Calculated properties

## amorphous SiO2 with 4.1 OH per nm², reaction O-H* + Si(OH)(OtBu)3 → O-Si(OH)(OtBu)2* + tBuOH (Si(OH)(OtBu)3 = tris(tert-butoxy)(hydroxy)silane), 1.45 nm² cell
rev-vdW-DF2//r2SCAN+rVV10 results
remark: r2SCAN+rVV10 missed its lab check on barriers; one patch of a glass that a learned potential made; the slab has a lower form
activation energy from the adsorbed state: 1.37 eV
TS energy relative to separated reactants: -0.08 eV